First-principles data

Rb$_3$Ca$_2$BiO$_6$ (C2/m, monoclinic) by DFT (r2SCAN) => mean Bader basin volume (Rb) 22.8 Å³, mean Bader basin volume (Ca) 12.2 Å³, mean Bader basin volume (Bi) 13.4 Å³, mean Bader basin volume (O) 16.0 Å³
C$_{28}$H$_{24}$CoN$_4$O$_{10}$ (P$\bar{1}$, triclinic) by r²SCAN+rVV10 => hole mass (along [10−1]) 27 m_e
La$_2$PtCu$_5$ (Cmcm, orthorhombic) by DFT (r2SCAN) => unscreened plasma energy of free electrons 3.48 eV, least unscreened plasma energy over polarisations 2.39 eV, lowest plasmon 11.82 eV, plasmonic quality −ε1/ε2 at 633 nm 0.42, sunlight absorbed by an opaque piece 38 %, daylight through a 10 nm film 34 %
Ca$_3$Zn$_2$ (Immm, orthorhombic) by DFT (r2SCAN) => states at the Fermi level per eV per atom of its element (Ca 3d) 0.72, states at the Fermi level per eV per atom of its element (Zn 3d) 0.005